{"compound": "CsCl-type RuSi", "method": "PET-OMAD-S (machine-learned potential)", "cell volume per atom [Å³/atom]": 12}